Simulation summary

Q: What does hybrid DFT (HSE06) give for Mo$_7$Co (Im$\bar{3}$m)?
A: The theoretical VBM–CBM gap is 0.00 eV.

Task: estimate the DFT (LDA) result for InSiO$_3$ (P$\bar{3}$1m).
Answer: hole effective mass (harmonic mean over directions) 1.009 m₀

Q: What does DD-r²SCANH give for BaPtO₃ (P6₃/mmc) (keeping the BaNiO₃ lattice)?
A: The theoretical VBM–CBM gap is 2.40 eV.

Q: What does r²SCAN+D3(BJ) give for TaPtSe$_3$Te (Cm) (biaxial ε$_∥$ = -1%, (100) plane)?
A: The density of states within about 0.2 eV of the Fermi energy is 0.555 states/eV per atom, the strain energy is 1.928 meV per atom and the half-trace of the in-plane stress tensor (compression negative) is -1.296 GPa.

Q: What does SevenNet-0 (machine-learned potential) give for LaPd$_5$ (F$\bar{4}$3m)?
A: The speed of sound (longitudinal, polycrystalline) is 3.920 km/s, the transverse acoustic velocity v$_T$ in polycrystalline form is 1.734 km/s and the Θ$_D$ (elastic) is 220.6 K.

Q: What does GW (G₀W₀@r²SCAN) give for BaSrScSbO$_6$ (R3)?
A: The theoretical VBM–CBM gap is 6.17 eV.

Task: estimate the hybrid DFT (HSE06) result for RbK₄LiAs₂ (R-3m, #166).
Answer: volumetric mass density 2.482 g/cc, mean nearest-neighbour distance 3.090 Å, lattice constant a 5.752 Å, lattice constant c 27.93 Å and ⟨d⟩ from the Li site to its 2 NNs 2.444 Å

Q: What does DFT-PBEsol give for In$_6$Al$_3$GaP$_{10}$ (Pm) (biaxial ε$_∥$ = -1.5%, (100) plane)?
A: The electron effective mass is 0.16 m₀.

Q: What does DFT (r2SCAN) give for MnPdP (P-62m) (remark: not the ground state)?
A: The bulk modulus is 122 GPa.

Task: estimate the DFT (r2SCAN) result for BaCdBiF (P4/nmm).
Answer: volume 26.9 Å3/atom

Q: What does mBJ give for Cu$_2$HgSiSSe$_3$ (Cm)?
A: The hole effective mass (harmonic mean over directions) is 0.453 m₀ and the median optical transition energy E$_{med}$ is 4.275 eV.

Task: estimate the HSE06+D3 result for carbon dioxide (Pa$\bar{3}$) (+1.5% uniaxial strain parallel to [110]).
Answer: theoretical direct band gap 8.542 eV